{"formula": "InAl2CrS6", "sg": "C2/c", "xc": "r2SCAN", "mean phonon frequency (In) [cm-1]": 117, "mean phonon frequency (Al) [cm-1]": 327, "mean phonon frequency (Cr) [cm-1]": 221, "mean phonon frequency (S) [cm-1]": 255}
{"formula": "Na2MoO6Se", "sg": "P213, #198", "xc": "r2SCAN", "mean phonon frequency (Na) [cm-1]": 168, "mean phonon frequency (Mo) [cm-1]": 278, "mean phonon frequency (Se) [cm-1]": 261, "mean phonon frequency (O) [cm-1]": 441}
{"formula": "GaScAg2Se4", "sg": "I-4, #82", "xc": "r²SCAN+rVV10", "mean phonon frequency (Ag) [cm-1]": 72, "mean phonon frequency (Sc) [cm-1]": 224, "mean phonon frequency (Ga) [cm-1]": 173, "mean phonon frequency (Se) [cm-1]": 145}
{"formula": "RuGa2Sr6O12", "sg": "C2/m, #12", "xc": "r2SCAN", "mean phonon frequency (Sr) [cm-1]": 136, "mean phonon frequency (Ga) [cm-1]": 231, "mean phonon frequency (Ru) [cm-1]": 278, "mean phonon frequency (O) [cm-1]": 373}